Computed values

At the GGA-PBEsol level, Mg substituting for Ti at the (113) twin boundary in C54 TiSi2 (1.4 solute atoms per nm², with a the shortest axis and c the longest) (remark: not checked against measurements) shows a lowest segregation energy relative to the same kind of site in bulk TiSi2 (negative if bound) of -1.33 eV.